Computed values

Y2AlSi2 (C2/m) was studied in r²SCAN, where its electronic density of states near the Fermi level (within about 0.4 eV) equals 0.396 states/eV per atom.
Within LAK, NbZr2C3 (Immm) is found to have an electronic density of states near the Fermi level (within about 0.4 eV) of 0.235 states/eV per atom.
Within AM05, substitutional Zr on the Ta site (Zr_Ta) (12-fold site) in Ta3B4 (Immm) (substitution level 1/15) is found to have an electronic density of states near the Fermi level (within about 0.4 eV) of 0.252 states/eV per atom.
Within rev-vdW-DF2, I substituting for S in ZrPtSSe3 (P3m1) (1 in 4) (remark: doubtful) is found to have an electronic density of states near the Fermi level (within about 0.4 eV) of 0.244 states/eV per atom.